Calculated properties

a-InGaZnO₄, O atom (bonded to 1 In, 1 Ga and 1 Zn; 2.48 Å from the defect) at interstitial H (charge -1; as H on metal; nearest metals Zn at 1.6 Å, Zn at 1.7 Å, Zn at 3.0 Å, Ga at 3.1 Å and Zn at 3.2 Å)
functional: LAK on r2SCAN geometries
remark: such values missed their lab check; a learned potential made the glass; usually not the lowest form at this charge
C_Q (e²qQ/h) of ¹⁷O: 3.75 MHz